First-principles data

The complex formed by a F substitutional on O and a Zn substitutional on Ga (F_O–Zn_Ga) in monoclinic gallium oxide (charge +1, spin 1/2, on the Ga site with 4 O at a mean 1.84 Å and the O site with 3 Ga at a mean 1.91 Å, about C1 symmetry, nucleus: Ga with 4 O at 1.82 to 1.88 Å, 3.21 Å from the atom with the most spin) was studied in PBEsol on HSE06 geometries (remark: the isotropic part lacks core polarization), where its Fermi contact term for ⁶⁹Ga equals -29.9 MHz and its anisotropic part (A∥ − a_iso)/2 of the ⁶⁹Ga hyperfine interaction equals 0.82 MHz.

Within r²SCAN on HSE06 geometries, B on Ga's site next to Be on Ga's site in wurtzite GaN (P63mc) (charge 0, spin 1/2, about Cs symmetry, nucleus: Ga with 4 N at 1.92 to 2.01 Å, 2.01 Å from the atom with the most spin, mean of 2 alike) (remark: the isotropic part lacks core polarization; in a test radical the isotropic part was over 25% off the all-electron value) is found to have a Fermi contact term for ⁶⁹Ga of -92.3 MHz and an anisotropic part (A∥ − a_iso)/2 of the ⁶⁹Ga hyperfine interaction of -1.88 MHz.